When loss of one Cl atom from adsorbed SiCl₂F to the surface, forming SiClF* and Cl*, on Si-terminated CoSi₂(111) is calculated with r2SCAN+rVV10//rev-vdW-DF2 (remark: the same calculation in rev-vdW-DF2 missed its lab check), the energy barrier for the surface reaction from the adsorbed initial state is 0.30 eV.